Simulation summary

r2SCAN+rVV10 gives substitutional P on the Te site (site 4 of 4) in MoNbTa₂Te₈ in Imm2 (12.5% P doping) (remark: doubtful: the cells may differ in a second way, such as a distortion that only some of them made, so their differences needn't come from the stated change) an electronic density of states near the Fermi level (within about 0.4 eV) of 0.528 states/eV per atom.
DFT-HSE06 predicts that Al₅Ni₂TaTi₂ in P4/mbm has a calculated electronic band gap of 0.00 eV.
DFT-PBEsol gives substitutional Zr on the Y site (site 2 of 2) in Pt₁₂ScY₃ in P4/mmm (1 out of 6) an electronic density of states near the Fermi level (within about 0.4 eV) of 0.578 states/eV per atom.
DFT-PBEsol predicts that a neutral Sc vacancy (site 1 of 3) in Al₂GaN₆Sc₃ in Pm (24-atom supercell) has a calculated max. energy gap near E_F of 1.534 eV and a calculated E_gap (HOMO-LUMO) of 0.000 eV.
r2SCAN+rVV10 gives CoTa in Cmcm an electronic density of states near the Fermi level (within about 0.4 eV) of 1.026 states/eV per atom.
DFT-PBEsol predicts that substitutional Fe on the Ni site in BNbNi in P-62m (1 out of 9) has an electronic density of states near the Fermi level (within about 0.4 eV) of 0.601 states/eV per atom, a spin polarization around the Fermi energy of 1.88 %, a net magnetic moment of the simulation cell (spin only) of 0.757 μ_B and a largest atomic spin magnetic moment of 0.619 μ_B.
DFT-PBEsol predicts that a neutral In vacancy (site 3 of 3) in Ga₂In₃N₅ in Cm (30-atom supercell) (remark: doubtful: the moment doesn't fit the electron count, so bands are partly filled on this k-mesh) has a calculated E_gap (HOMO-LUMO) of 0.000 eV.
DFT-HSE06 predicts that F₆GaNiTl(11-20) surface in P312 (t_film = 10.4 Å) has an EA of 2.97 eV.